DFT results

| Formula | Space group | System | Theory | Remark | Result | experimental value |
|---|---|---|---|---|---|---|
| Co5PdNi2 | R3m | at 10 GPa | MACE-MPA-0 (machine-learned potential) | - | mean atomic volume 11 A^3/atom | - |
| monoclinic AuNb2 | C2/m | - | PBEsol | - | N(E) within ~0.2 eV of E_F 0.904 states/eV per atom; modulus of rigidity (Hill average) 56.79 GPa; Hill-averaged Young's modulus 154.7 GPa; Hill-averaged Poisson ratio 0.362; longitudinal wave speed c_L in a polycrystal 4.637 km s⁻¹; transverse wave speed c_T in a polycrystalline solid 2.159 km s⁻¹ | - |
| TiNb2Mn3 | P4/mmm | - | MS1 | doubtful: it includes the strain energy of another functional's geometry | enthalpy of formation -0.2 eV atom⁻¹ | - |
| antimonselite (Sb2Se3) | - | +1.5% shear, axes [001] and [010] | PBEsol+D3 | - | calculated smallest direct gap 0.867 eV | unstrained Sb2Se3 (orthorhombic, Pnma): smallest direct gap = 1.17 eV (298 K) |
| rhombohedral Bi2NaO6Ta | R3 | ordered, space group R3, 29% unlike pairs | MACE-MPA-0 (machine-learned potential) | - | mean atomic volume 15 A^3/atom | - |
| hexagonal AgF2H | P6_3/mmc | +2.4% equibiaxial strain in (0001) | PBEsol | - | energy relative to the unstrained structure 0.675 meV per atom; average of the two in-plane principal stresses (tension taken as positive) 0.568 GPa | - |
| rhombohedral AlSc2Se | R3m | constrained to the Sc2InSe lattice | MS1 | - | N(E) within ~0.2 eV of E_F 0.647 states/eV per atom; mean Fermi speed 3.100 10⁵ m/s | - |
| monoclinic ordered Mg0.25Zn0.75Se | Cm | ordered, space group Cm, 46% unlike pairs | HSE06 | - | mean atomic volume 24 A^3/atom | - |
| orthorhombic FeMnReTa4W | Pmm2 | - | PET-OMat-S (machine-learned potential) | - | mean atomic volume 16 A^3/atom | - |
| trigonal Al3As2Ga3Sb4 | P3m1 | -2.4% equibiaxial strain in (10-10) | optPBE-vdW | - | energy relative to the unstrained structure 11.18 meV per atom; average of the two in-plane principal stresses (tension taken as positive) -2.679 GPa | - |
| tetragonal Lu3Ni2Pd | P4/mmm | +2% equibiaxial strain in (100) | r2SCAN+rVV10 | - | N(E) within ~0.2 eV of E_F 0.597 states/eV per atom; energy relative to the unstrained structure 8.181 meV per atom; average of the two in-plane principal stresses (tension taken as positive) 3.762 GPa | - |
| tetragonal Al2CoMn | P4/mmm | - | r2SCAN | - | magnetic moment 0.9 μ_B/atom | - |
| tetragonal Cu2NbTi3 | P4/mmm | - | PET-MAD-S 1.6 (machine-learned potential) | - | modulus of rigidity (Hill average) 34.31 GPa; Hill-averaged Young's modulus 94.22 GPa; elastic stiffness c11 152.7 GPa; elastic stiffness c12 128.1 GPa; elastic stiffness c13 111.0 GPa; elastic stiffness c33 127.4 GPa | - |
| Mg3Be3Se5Te | P3m1 | - | TM | - | harmonic average of the effective mass of holes over crystal directions 0.423 m₀ | - |
| cubic H6LiNa2Ni | Fm-3m | under 6 GPa | MACE-MPA-0 (machine-learned potential) | - | mean atomic volume 8 A^3/atom | - |
| Ba2UMnO6 | Fm-3m | - | HSE06 | - | calculated energy gap 1.7 eV | - |